Computed values

Calculations on As_N in wurtzite gallium nitride [No. 186] (charge +1, spin 1/2, about C1 symmetry, nucleus: Ga with 3 N at 1.92 to 1.93 Å and 1 As at 2.29 Å, 2.29 Å from the atom with the most spin) with DD-PBE0 on HSE06 geometries (remark: the isotropic part lacks core polarization) yield a gallium-69 contact hyperfine constant of -45.3 MHz and an axial hyperfine coupling constant b of ⁶⁹Ga (with A∥ = a + 2b) of -1.69 MHz.